First-principles data

olivine-type calcium thiosilicate, point defect S(Si) | HSE | transition level above valence band (-1/-2): 2.41 eV | transition level below conduction band (-1/-2): 1.84 eV | transition level above valence band (-2/-4): 3.49 eV | transition level below conduction band (-2/-4): 0.76 eV
MgCu2SiTe3S (Cm, No. 8), point defect V(Te), site 2a at 0.63 0 0.2 | r²SCAN+rVV10 with HSE06 band edges (remark: further charges may be stable) | transition level above valence band (+2/0): 0.21 eV | transition level below conduction band (+2/0): 1.51 eV
sinoite (disilicon dinitride oxide), (V(O)–V(O)) defect complex | r²SCAN | transition level above valence band (+2/0): 0.61 eV | transition level above valence band (0/-1): 4.48 eV | transition level above valence band (-1/-2): 5.24 eV
LiInMo3O8 (P3m1), V on Li's site | HSE (remark: further charges may be stable) | transition level above valence band (+3/+2): 0.11 eV | transition level below conduction band (+3/+2): 2.57 eV | transition level above valence band (+2/+1): 1.34 eV | transition level below conduction band (+2/+1): 1.34 eV